Relaxed structures from a DFT study of the reaction N-H* + AlHMe2 → N-AlMe2* + H2 (first ligand exchange) on β-Si3N4(0001) with 6.0 NH2 and 6.0 NH per nm²

They can include metastable forms, forms that only their symmetry keeps from distorting, and reference structures, such as a clean host or a free molecule. Many lattices were held, and may come from another functional. Learned potentials proposed many of the starting structures, and made any amorphous part.

A slab (1 Al, 2 C, 52 H, 69 N and 45 Si atoms), relaxed in r2SCAN+rVV10 with the first 60 atoms held:
169
Lattice="13.1581 0 0 -6.5791 11.3953 0 0 0 25" pbc="T T F"
H 10.907 0.976 6
H 6.859 1.361 6
H 1.971 1.461 6
H 4.328 4.775 6
H 0.28 5.159 6
H 8.55 5.26 6
H -2.251 8.573 6
H 6.859 8.958 6
H 1.971 9.058 6
H 4.546 1.866 6.36
H -0.657 2.727 6.36
H 9.268 3.005 6.359
H -2.033 5.664 6.36
H 5.922 6.525 6.36
H 2.69 6.803 6.359
H 4.546 9.463 6.36
H -0.657 10.323 6.36
H -3.89 10.602 6.359
N 8.772 0 7.197
Si 10.487 0.212 7.197
Si 7.731 1.378 7.197
Si 1.52 2.207 7.197
N -0.203 2.392 7.197
N 4.609 2.426 7.197
N 8.752 2.779 7.197
N 2.193 3.798 7.197
Si 3.908 4.011 7.197
Si 1.152 5.177 7.197
Si 8.099 6.006 7.197
N -1.97 6.225 7.197
N 6.376 6.19 7.197
N 2.173 6.577 7.197
N -4.386 7.597 7.197
Si -2.672 7.809 7.197
Si 7.731 8.975 7.197
Si 1.52 9.804 7.197
N -0.203 9.989 7.197
N 4.609 10.023 7.197
N -4.406 10.375 7.197
N 4.386 0 8.649
N 10.985 1.02 8.649
N 1.97 1.372 8.649
N 6.782 1.406 8.649
Si 5.059 1.591 8.649
Si -1.152 2.42 8.649
Si 9.251 3.586 8.649
N -2.193 3.798 8.649
N 4.406 4.818 8.649
N 0.203 5.205 8.649
N 8.549 5.171 8.649
Si -1.52 5.39 8.649
Si 5.427 6.218 8.649
Si 2.672 7.384 8.649
N 4.386 7.597 8.649
N -2.173 8.617 8.649
N 1.97 8.969 8.649
N 6.782 9.003 8.649
Si 5.059 9.188 8.649
Si -1.152 10.017 8.649
Si -3.908 11.183 8.649
N 8.77 0 10.126
Si 10.49 0.207 10.102
Si 7.737 1.393 10.104
Si 1.505 2.207 10.102
N -0.22 2.391 10.095
N 4.62 2.41 10.097
N 8.759 2.794 10.094
N 2.192 3.797 10.13
Si 3.914 3.994 10.101
Si 1.157 5.186 10.101
Si 8.089 6.007 10.102
N -1.962 6.213 10.094
N 6.363 6.189 10.093
N 2.181 6.588 10.091
N -4.385 7.598 10.129
Si -2.665 7.798 10.104
Si 7.74 8.986 10.102
Si 1.506 9.808 10.093
N -0.219 9.984 10.098
N 4.613 10.011 10.099
N -4.399 10.39 10.096
Si 5.42 6.199 11.55
Si 2.676 7.395 11.545
N 1.966 8.974 11.544
N 10.973 1.016 11.553
N 1.955 1.378 11.556
N 6.802 1.417 11.56
Si 5.085 1.586 11.562
Si -1.166 2.411 11.557
Si 9.245 3.602 11.558
N -2.194 3.803 11.648
N 4.408 4.801 11.552
N 0.215 5.225 11.555
N 8.531 5.177 11.555
Si -1.506 5.39 11.557
N 4.392 7.59 11.642
N -2.173 8.6 11.56
N 6.798 9.005 11.559
Si 5.078 9.18 11.551
Si -1.164 9.999 11.56
Si -3.909 11.202 11.556
N -2.188 11.393 11.654
N -0.155 2.423 12.935
N 4.571 2.456 12.938
N 8.745 2.733 12.938
N 6.424 6.211 12.933
N -2.014 6.258 12.939
N 2.189 6.52 12.938
N -0.15 9.984 12.942
N 4.574 10.06 12.926
N -4.41 10.332 12.94
Si 10.488 0.238 13.029
Si 7.72 1.371 13.039
Si 1.54 2.212 13.019
Si 3.9 4.021 13.015
Si 1.14 5.158 13.018
Si 8.12 6.002 13.022
Si -2.679 7.829 13.032
Si 7.736 8.962 13.015
Si 1.54 9.838 12.977
N 8.781 0.005 13.168
N 2.195 3.803 13.173
N 8.768 7.593 13.177
H 4.163 1.825 13.629
H 9.483 2.713 13.642
H -0.494 3.099 13.622
H -2.417 5.622 13.629
H 2.981 6.397 13.576
H 6.031 6.818 13.649
H -3.645 10.272 13.616
H -0.511 10.608 13.665
H 4.873 9.597 13.777
H 1.729 7.929 14.218
N 10.942 1.099 14.438
N 6.758 1.303 14.443
N 2.112 1.392 14.425
N 4.33 4.938 14.419
N 0.144 5.1 14.422
N 8.671 5.18 14.431
N -2.288 8.735 14.439
N 1.983 8.906 14.43
H -0.524 5.851 14.542
H 3.003 8.883 14.483
N 6.753 8.968 14.46
H 1.841 0.43 14.566
H 11.909 1.359 14.565
H 6.041 1.98 14.644
H 8.357 4.236 14.606
H 5.316 5.073 14.597
H -1.344 8.985 14.703
H 6.499 9.883 14.816
H 7.015 0.729 15.232
H 7.17 8.439 15.217
H 10.497 0.814 15.302
H 2.069 1.925 15.284
H 3.849 4.652 15.263
H 0.65 4.938 15.283
H 8.714 5.727 15.28
H -2.833 8.511 15.261
H -0.086 10.025 16.041
Al 1.363 9.338 16.281
H 9.111 0.243 16.703
H 0.478 6.935 16.724
H 3.742 10.346 16.681
H 2.234 6.972 16.899
C 2.719 10.597 16.996
C 1.313 7.537 17.103
H 2.73 10.589 18.093
H 1.204 7.571 18.193

A slab (1 Al, 2 C, 50 H, 69 N and 45 Si atoms), relaxed in r2SCAN+rVV10 with the first 60 atoms held:
167
Lattice="13.1581 0 0 -6.5791 11.3953 0 0 0 25" pbc="T T F"
H 10.907 0.976 6
H 6.859 1.361 6
H 1.971 1.461 6
H 4.328 4.775 6
H 0.28 5.159 6
H 8.55 5.26 6
H -2.251 8.573 6
H 6.859 8.958 6
H 1.971 9.058 6
H 4.546 1.866 6.36
H -0.657 2.727 6.36
H 9.269 3.005 6.359
H -2.033 5.664 6.36
H 5.922 6.525 6.36
H 2.689 6.803 6.359
H 4.546 9.463 6.36
H -0.657 10.323 6.36
H -3.89 10.602 6.359
N 8.772 0 7.197
Si 10.487 0.212 7.197
Si 7.731 1.379 7.197
Si 1.52 2.207 7.197
N -0.203 2.392 7.197
N 4.609 2.426 7.197
N 8.752 2.779 7.197
N 2.193 3.798 7.197
Si 3.908 4.011 7.197
Si 1.152 5.177 7.197
Si 8.099 6.006 7.197
N -1.97 6.225 7.197
N 6.376 6.191 7.197
N 2.173 6.577 7.197
N -4.386 7.597 7.197
Si -2.672 7.809 7.197
Si 7.731 8.975 7.197
Si 1.52 9.804 7.197
N -0.203 9.989 7.197
N 4.609 10.023 7.197
N -4.406 10.375 7.197
N 4.386 0 8.649
N 10.985 1.02 8.649
N 1.97 1.372 8.649
N 6.783 1.406 8.649
Si 5.059 1.591 8.649
Si -1.152 2.42 8.649
Si 9.251 3.586 8.649
N -2.193 3.799 8.649
N 4.406 4.818 8.649
N 0.203 5.205 8.649
N 8.549 5.171 8.649
Si -1.52 5.389 8.649
Si 5.427 6.218 8.649
Si 2.672 7.384 8.649
N 4.386 7.597 8.649
N -2.173 8.617 8.649
N 1.97 8.969 8.649
N 6.782 9.003 8.649
Si 5.059 9.188 8.649
Si -1.152 10.017 8.649
Si -3.908 11.183 8.649
N 8.776 0.001 10.116
Si 10.497 0.199 10.094
Si 7.747 1.392 10.094
Si 1.507 2.208 10.1
N -0.214 2.402 10.087
N 4.613 2.409 10.084
N 8.756 2.801 10.095
N 2.194 3.8 10.132
Si 3.915 3.999 10.11
Si 1.158 5.188 10.103
Si 8.083 6.01 10.103
N -1.962 6.214 10.094
N 6.356 6.189 10.103
N 2.183 6.59 10.097
N 8.768 7.602 10.138
Si -2.667 7.798 10.103
Si 7.728 8.989 10.105
Si 1.513 9.808 10.093
N -0.213 9.971 10.095
N 4.615 10.006 10.106
N -4.403 10.387 10.094
N 10.984 1.025 11.524
N 6.797 1.406 11.536
Si 5.081 1.549 11.517
Si -1.162 2.418 11.544
N 1.977 8.982 11.546
Si -3.904 11.197 11.549
N 1.957 1.371 11.55
Si 9.244 3.613 11.556
N -2.194 3.808 11.645
N 4.41 4.787 11.582
N 0.217 5.231 11.559
N 8.532 5.191 11.561
Si -1.505 5.392 11.559
Si 5.407 6.201 11.564
Si 2.675 7.402 11.551
N -2.168 8.586 11.567
N 6.782 9.019 11.566
Si 5.051 9.217 11.608
Si -1.145 9.979 11.563
N -2.181 11.361 11.627
N 4.388 7.599 11.664
N -0.141 2.434 12.913
N 4.556 2.385 12.879
N 8.729 2.762 12.94
N 6.417 6.207 12.946
N -2.03 6.25 12.946
N 2.162 6.543 12.945
N -4.396 10.33 12.941
Si 10.499 0.243 12.994
Si 7.716 1.39 13.003
Si 1.549 2.211 13.015
Si 3.918 3.944 13.038
Si 1.151 5.158 13.019
Si 8.11 6.005 13.031
Si -2.694 7.821 13.029
Si 7.726 8.979 13
Si 1.585 9.852 12.984
N -0.125 9.995 12.95
N 4.562 10.062 12.999
N 8.782 0.043 13.143
N 2.203 3.805 13.17
N 8.748 7.606 13.206
H 4.216 1.765 13.61
H 9.516 2.65 13.589
H -0.481 3.111 13.598
H -2.44 5.609 13.626
H -3.621 10.254 13.604
H -0.455 10.704 13.61
H 2.89 6.561 13.653
H 5.98 6.676 13.732
N 10.879 1.277 14.328
N 6.717 1.288 14.413
N 2.111 1.401 14.422
N 0.154 5.087 14.424
N 8.67 5.188 14.441
N -2.255 8.74 14.424
N 2.215 9.068 14.438
H 11.861 1.478 14.463
H 1.906 8.104 14.534
H -1.275 8.965 14.539
N 6.72 9.157 14.473
H 1.892 0.434 14.595
H 6.049 2.032 14.573
H 8.414 4.218 14.565
N 4.472 4.418 14.584
H -0.518 5.826 14.575
H 5.432 4.711 14.696
H 4.351 6.601 14.687
Al 4.505 9.229 14.689
H 6.814 10.129 14.765
H 10.477 0.956 15.199
H 3.878 4.909 15.232
H 7.107 8.598 15.231
H 7.238 1.09 15.259
H 2.224 1.948 15.263
H 0.619 4.813 15.279
H 8.634 5.711 15.305
H -2.669 8.424 15.291
H 1.899 9.582 15.259
C 4.459 7.398 15.415
H 5.352 7.145 16.005
H 3.606 7.31 16.104
C 4.503 10.368 16.338
H 5.281 11.139 16.402
H 3.556 10.877 16.567
H 4.675 9.691 17.187

A slab (1 Al, 2 C, 50 H, 69 N and 45 Si atoms), relaxed in r2SCAN+rVV10 with the first 60 atoms held:
167
Lattice="13.1581 0 0 -6.5791 11.3953 0 0 0 25" pbc="T T F"
H 10.907 0.976 6
H 6.859 1.361 6
H 1.971 1.461 6
H 4.328 4.775 6
H 0.28 5.159 6
H 8.55 5.26 6
H -2.251 8.573 6
H 6.859 8.958 6
H 1.971 9.058 6
H 4.546 1.866 6.36
H -0.657 2.727 6.36
H 9.269 3.005 6.359
H -2.033 5.664 6.36
H 5.922 6.525 6.36
H 2.689 6.803 6.359
H 4.546 9.463 6.36
H -0.657 10.323 6.36
H -3.89 10.602 6.359
N 8.772 0 7.197
Si 10.487 0.212 7.197
Si 7.731 1.379 7.197
Si 1.52 2.207 7.197
N -0.203 2.392 7.197
N 4.609 2.426 7.197
N 8.752 2.779 7.197
N 2.193 3.798 7.197
Si 3.908 4.011 7.197
Si 1.152 5.177 7.197
Si 8.099 6.006 7.197
N -1.97 6.225 7.197
N 6.376 6.191 7.197
N 2.173 6.577 7.197
N -4.386 7.597 7.197
Si -2.672 7.809 7.197
Si 7.731 8.975 7.197
Si 1.52 9.804 7.197
N -0.203 9.989 7.197
N 4.609 10.023 7.197
N -4.406 10.375 7.197
N 4.386 0 8.649
N 10.985 1.02 8.649
N 1.97 1.372 8.649
N 6.783 1.406 8.649
Si 5.059 1.591 8.649
Si -1.152 2.42 8.649
Si 9.251 3.586 8.649
N -2.193 3.799 8.649
N 4.406 4.818 8.649
N 0.203 5.205 8.649
N 8.549 5.171 8.649
Si -1.52 5.389 8.649
Si 5.427 6.218 8.649
Si 2.672 7.384 8.649
N 4.386 7.597 8.649
N -2.173 8.617 8.649
N 1.97 8.969 8.649
N 6.782 9.003 8.649
Si 5.059 9.188 8.649
Si -1.152 10.017 8.649
Si -3.908 11.183 8.649
N 8.776 0 10.119
Si 10.499 0.198 10.095
Si 7.746 1.392 10.096
Si 1.507 2.209 10.1
N -0.215 2.402 10.087
N 4.614 2.408 10.087
N 8.756 2.801 10.095
N 2.192 3.8 10.129
Si 3.914 3.997 10.105
Si 1.158 5.189 10.102
Si 8.085 6.011 10.102
N -1.963 6.215 10.095
N 6.359 6.191 10.097
N 2.184 6.589 10.095
N -4.39 7.604 10.139
Si -2.667 7.799 10.104
Si 7.727 8.991 10.108
Si 1.511 9.808 10.092
N -0.215 9.974 10.097
N 4.614 10.004 10.106
N -4.402 10.389 10.096
N 10.992 1.016 11.528
N 1.961 1.374 11.549
N 6.798 1.406 11.541
Si 5.082 1.557 11.527
Si -1.162 2.416 11.544
Si 2.68 7.4 11.547
N 1.973 8.976 11.543
Si 9.244 3.614 11.557
N -2.192 3.808 11.644
N 4.41 4.79 11.566
N 0.219 5.244 11.562
N 8.533 5.192 11.56
Si -1.505 5.395 11.561
Si 5.41 6.201 11.554
N -2.168 8.591 11.568
N 6.781 9.025 11.569
Si 5.05 9.216 11.61
Si -1.145 9.983 11.566
Si -3.905 11.198 11.553
N -2.182 11.367 11.638
N 4.39 7.598 11.66
N -0.134 2.443 12.908
N 4.566 2.403 12.894
N 8.734 2.759 12.94
N 6.419 6.218 12.932
N -2.035 6.253 12.945
N 2.19 6.535 12.949
N -4.405 10.336 12.947
Si 10.505 0.235 12.999
Si 7.721 1.388 13.007
Si 1.554 2.217 13.011
Si 3.918 3.963 13.026
Si 1.157 5.163 13.019
Si 8.109 6.011 13.029
Si -2.697 7.826 13.03
Si 7.717 8.983 13.012
Si 1.589 9.85 12.978
N -0.121 9.994 12.953
N 4.544 10.042 13.007
N 8.786 0.038 13.153
N 2.206 3.809 13.162
N 8.746 7.612 13.209
H 4.204 1.783 13.615
H 9.526 2.646 13.584
H -0.473 3.123 13.59
H -2.449 5.612 13.623
H 2.963 6.503 13.611
H -3.637 10.27 13.617
H -0.448 10.707 13.612
H 5.973 6.71 13.699
N 10.899 1.291 14.31
N 6.724 1.283 14.418
N 2.116 1.412 14.423
H 11.881 1.502 14.424
N 0.158 5.095 14.422
N 8.663 5.189 14.436
H 1.904 8.047 14.443
N -2.256 8.743 14.426
N 2.214 9.018 14.419
N 4.469 4.514 14.541
H -1.276 8.965 14.543
N 6.7 9.133 14.476
H 1.864 0.457 14.615
H 6.051 2.022 14.578
H 8.412 4.217 14.557
H 5.449 4.748 14.626
H -0.523 5.827 14.566
Al 4.397 9.178 14.689
H 6.731 10.111 14.762
H 3.917 5.106 15.138
H 10.51 0.994 15.193
H 7.101 8.597 15.243
H 7.245 1.084 15.264
H 2.217 1.974 15.257
H 0.622 4.831 15.28
H 8.633 5.707 15.303
H 5.261 6.655 15.34
H -2.674 8.431 15.292
H 1.864 9.483 15.255
C 4.536 7.414 15.626
H 3.581 6.902 15.808
C 4.301 10.4 16.287
H 3.389 11.012 16.349
H 5.139 11.096 16.424
H 4.865 7.749 16.62
H 4.279 9.777 17.191

A slab (1 Al, 2 C, 50 H, 69 N and 45 Si atoms), relaxed in r2SCAN+rVV10 with the first 60 atoms held:
167
Lattice="13.1581 0 0 -6.5791 11.3953 0 0 0 25" pbc="T T F"
H 10.907 0.976 6
H 6.859 1.361 6
H 1.971 1.461 6
H 4.328 4.775 6
H 0.28 5.159 6
H 8.55 5.26 6
H -2.251 8.573 6
H 6.859 8.958 6
H 1.971 9.058 6
H 4.546 1.866 6.36
H -0.657 2.727 6.36
H 9.269 3.005 6.359
H -2.033 5.664 6.36
H 5.922 6.525 6.36
H 2.689 6.803 6.359
H 4.546 9.463 6.36
H -0.657 10.323 6.36
H -3.89 10.602 6.359
N 8.772 0 7.197
Si 10.487 0.212 7.197
Si 7.731 1.379 7.197
Si 1.52 2.207 7.197
N -0.203 2.392 7.197
N 4.609 2.426 7.197
N 8.752 2.779 7.197
N 2.193 3.798 7.197
Si 3.908 4.011 7.197
Si 1.152 5.177 7.197
Si 8.099 6.006 7.197
N -1.97 6.225 7.197
N 6.376 6.191 7.197
N 2.173 6.577 7.197
N -4.386 7.597 7.197
Si -2.672 7.809 7.197
Si 7.731 8.975 7.197
Si 1.52 9.804 7.197
N -0.203 9.989 7.197
N 4.609 10.023 7.197
N -4.406 10.375 7.197
N 4.386 0 8.649
N 10.985 1.02 8.649
N 1.97 1.372 8.649
N 6.783 1.406 8.649
Si 5.059 1.591 8.649
Si -1.152 2.42 8.649
Si 9.251 3.586 8.649
N -2.193 3.799 8.649
N 4.406 4.818 8.649
N 0.203 5.205 8.649
N 8.549 5.171 8.649
Si -1.52 5.389 8.649
Si 5.427 6.218 8.649
Si 2.672 7.384 8.649
N 4.386 7.597 8.649
N -2.173 8.617 8.649
N 1.97 8.969 8.649
N 6.782 9.003 8.649
Si 5.059 9.188 8.649
Si -1.152 10.017 8.649
Si -3.908 11.183 8.649
Si 10.486 0.199 10.094
Si 7.738 1.383 10.102
Si 1.506 2.202 10.104
N -0.218 2.389 10.091
N 4.617 2.408 10.099
N 8.757 2.788 10.084
N 2.189 3.794 10.129
Si 3.91 3.992 10.099
Si 1.161 5.188 10.1
Si 8.079 6.007 10.097
N -1.957 6.222 10.095
N 6.355 6.19 10.097
N 2.18 6.588 10.092
N -4.384 7.596 10.124
Si -2.665 7.806 10.095
Si 7.736 8.985 10.097
Si 1.501 9.803 10.098
N -0.228 9.982 10.128
N 4.617 10.013 10.087
N -4.39 10.383 10.101
N 2.19 11.392 10.111
N 10.976 1.01 11.54
Si -1.175 2.406 11.542
Si 9.251 3.602 11.534
N 8.52 5.168 11.545
Si -1.498 5.384 11.547
Si 5.394 6.204 11.549
N 1.963 8.98 11.539
N 6.783 9.001 11.54
Si 5.064 9.191 11.549
N 1.958 1.372 11.561
N 6.804 1.404 11.56
Si 5.089 1.58 11.56
N -2.191 3.807 11.625
N 4.392 4.8 11.55
N 0.216 5.22 11.556
Si 2.659 7.406 11.553
N 4.378 7.601 11.646
N -2.19 8.608 11.568
Si -1.128 9.996 11.643
Si -3.893 11.194 11.559
N -2.177 11.388 11.67
N -0.176 2.413 12.922
N 4.571 2.462 12.928
N 8.772 2.742 12.91
N -2.031 6.242 12.941
N 6.378 6.178 12.944
N 2.168 6.519 12.932
Si -2.772 7.77 12.939
N 4.586 10.071 12.931
N -4.41 10.297 12.929
Si 10.459 0.233 13.004
Si 7.743 1.388 13.034
Si 1.513 2.212 13.012
Si 3.891 4.022 13.016
Si 1.144 5.156 13.018
Si 8.067 5.968 13.006
Si 7.688 8.958 13.007
Si 1.527 9.797 13.011
N 8.702 7.567 13.124
N -0.183 9.909 13.086
N 2.173 11.391 13.131
N 2.189 3.789 13.177
H 9.516 2.705 13.607
H -0.522 3.071 13.62
H -2.475 5.594 13.596
H 2.925 6.481 13.616
H 6.041 6.858 13.626
H 4.109 9.441 13.586
H 4.326 1.838 13.69
H -4.074 10.731 13.782
N 2.284 8.991 14.345
N 10.859 1.14 14.413
N 4.314 4.91 14.438
N 0.138 5.07 14.42
N 8.659 5.174 14.424
N 6.73 8.913 14.431
N 1.95 1.365 14.458
N 6.957 1.61 14.537
N -2.347 8.502 14.522
H 11.823 1.345 14.63
H 6.344 2.417 14.557
H 8.396 4.206 14.565
H 5.292 5.105 14.6
H -0.521 5.823 14.558
H 1.958 8.058 14.551
H 6.003 9.598 14.578
H 1.325 0.63 14.766
Al -0.885 9.765 14.821
H -3.19 8.924 14.903
H 6.453 0.839 14.951
H 4.127 0.54 15.148
H -2.135 7.72 15.143
H 10.303 0.954 15.236
H 2.182 1.958 15.243
H 2.275 9.544 15.193
H 3.849 4.606 15.283
H 0.63 4.855 15.277
H 8.543 5.706 15.278
H 7.132 8.559 15.286
C -1.885 11.219 15.747
H 0.385 7.778 16.05
C 0.013 8.781 16.298
H -2.633 10.698 16.369
H 5.292 0.395 16.468
H 0.833 9.307 16.799
H -0.759 8.65 17.074

A slab (1 Al, 2 C, 50 H, 69 N and 45 Si atoms), relaxed in r2SCAN+rVV10 with the first 60 atoms held:
167
Lattice="13.1581 0 0 -6.5791 11.3953 0 0 0 25" pbc="T T F"
H 10.907 0.976 6
H 6.859 1.361 6
H 1.971 1.461 6
H 4.328 4.775 6
H 0.28 5.159 6
H 8.55 5.26 6
H -2.251 8.573 6
H 6.859 8.958 6
H 1.971 9.058 6
H 4.546 1.866 6.36
H -0.657 2.727 6.36
H 9.268 3.005 6.359
H -2.033 5.664 6.36
H 5.922 6.525 6.36
H 2.69 6.803 6.359
H 4.546 9.463 6.36
H -0.657 10.323 6.36
H -3.89 10.602 6.359
N 8.772 0 7.197
Si 10.487 0.212 7.197
Si 7.731 1.378 7.197
Si 1.52 2.207 7.197
N -0.203 2.392 7.197
N 4.609 2.426 7.197
N 8.752 2.779 7.197
N 2.193 3.798 7.197
Si 3.908 4.011 7.197
Si 1.152 5.177 7.197
Si 8.099 6.006 7.197
N -1.97 6.225 7.197
N 6.376 6.19 7.197
N 2.173 6.577 7.197
N -4.386 7.597 7.197
Si -2.672 7.809 7.197
Si 7.731 8.975 7.197
Si 1.52 9.804 7.197
N -0.203 9.989 7.197
N 4.609 10.023 7.197
N -4.406 10.375 7.197
N 4.386 0 8.649
N 10.985 1.02 8.649
N 1.97 1.372 8.649
N 6.782 1.406 8.649
Si 5.059 1.591 8.649
Si -1.152 2.42 8.649
Si 9.251 3.586 8.649
N -2.193 3.798 8.649
N 4.406 4.818 8.649
N 0.203 5.205 8.649
N 8.549 5.171 8.649
Si -1.52 5.39 8.649
Si 5.427 6.218 8.649
Si 2.672 7.384 8.649
N 4.386 7.597 8.649
N -2.173 8.617 8.649
N 1.97 8.969 8.649
N 6.782 9.003 8.649
Si 5.059 9.188 8.649
Si -1.152 10.017 8.649
Si -3.908 11.183 8.649
Si 10.492 0.195 10.096
Si 7.738 1.383 10.095
Si 1.503 2.209 10.101
N -0.222 2.401 10.088
N 4.616 2.411 10.096
N 8.746 2.795 10.098
N 2.193 3.798 10.133
Si 3.915 3.999 10.104
Si 1.158 5.188 10.101
Si 8.086 6.006 10.104
N -1.962 6.216 10.096
N 6.362 6.188 10.095
N 2.187 6.582 10.088
N -4.38 7.596 10.137
Si -2.659 7.806 10.104
Si 7.742 8.985 10.102
Si 1.503 9.802 10.095
N -0.22 9.993 10.106
N 4.628 10.011 10.094
N -4.394 10.388 10.099
N 2.194 11.393 10.118
N 10.984 1.01 11.54
N 6.789 1.397 11.549
Si -1.189 2.423 11.532
Si 2.676 7.398 11.544
N 1.969 8.967 11.526
N 1.943 1.377 11.558
Si 5.071 1.579 11.553
Si 9.216 3.596 11.569
N 10.934 3.806 11.645
N 4.425 4.789 11.562
N 0.207 5.217 11.552
N 8.52 5.178 11.567
Si -1.512 5.384 11.554
Si 5.421 6.204 11.559
N 4.395 7.595 11.643
N -2.162 8.611 11.561
N 6.81 9.011 11.561
Si 5.088 9.183 11.556
Si -1.12 10.008 11.609
Si -3.906 11.202 11.556
N -2.189 11.39 11.66
N -0.194 2.456 12.901
N 6.425 6.232 12.946
N -2.013 6.253 12.947
N 2.187 6.501 12.914
N 4.606 10.053 12.94
N -4.4 10.328 12.941
Si 10.499 0.218 13.001
Si 7.731 1.296 12.99
Si 1.485 2.22 13.005
N 4.566 2.433 12.95
N 8.712 2.706 12.957
Si 3.896 4.012 13.021
Si 1.147 5.153 13.01
Si 8.116 6.018 13.028
Si -2.678 7.823 12.997
Si 7.727 8.97 13.031
Si 1.533 9.779 12.996
N -0.155 10.006 13.01
N 2.221 11.365 13.14
N 2.193 3.786 13.173
N -4.374 7.611 13.198
H 4.104 1.79 13.594
H 9.492 2.634 13.616
H -0.532 3.115 13.602
H -2.47 5.621 13.609
H 2.95 6.445 13.591
H 6.079 6.915 13.621
H 4.101 9.426 13.58
H -3.795 10.521 13.733
N 2.276 8.939 14.315
N 6.735 1.126 14.444
N 10.908 1.139 14.409
N 1.886 1.398 14.44
N 4.335 4.918 14.423
N 0.153 5.077 14.42
N 8.693 5.182 14.424
N 6.741 8.903 14.44
H 11.885 1.363 14.543
H 6.016 1.843 14.516
H 8.399 4.221 14.541
H 5.314 5.135 14.55
H -0.556 5.783 14.548
H 1.966 7.987 14.458
N -2.07 8.637 14.469
H 1.521 0.479 14.635
H 6.018 9.599 14.559
Al -0.866 10.477 14.708
H -1.295 8.077 14.822
H -2.781 8.619 15.196
H 2.204 9.448 15.185
H 10.5 0.779 15.264
H 7.326 1.189 15.271
H 2.017 1.939 15.281
H 3.911 4.6 15.285
H 0.637 4.864 15.282
H 8.627 5.699 15.291
H 7.198 8.661 15.308
H 4.002 1.081 15.382
C 4.285 0.079 15.693
H -3.234 10.944 15.902
H 0.484 8.671 16.181
C 0.12 9.7 16.282
H 0.974 10.29 16.649
H 4.778 0.195 16.67
H -0.594 9.691 17.118
